Calculated properties

Formula & Case & Functional & Result \\
\hline
entrance-channel complex of the gas-phase PtHF$_5$ + BH$_3$ → PtH$_2$F$_4$ + BH$_2$F exchange reaction & 2S+1 = 3 & ωB97X-D3(BJ) & total Hirshfeld charge on the first reactant's atoms -0.21 e; net spin population on the first reactant's atoms 1.09 \\
product complex of Co(CH$_2$CHCH$_2$)(CO)$_3$ + (CH$_3$)$_3$CNH$_2$ → Co((CH$_3$)$_3$CNH)(CO)$_3$ + CH$_3$CHCH$_2$ (gas-phase protolysis) & S = 0 & ωB97X-V & total Hirshfeld charge on the first reactant's atoms 0.13 e \\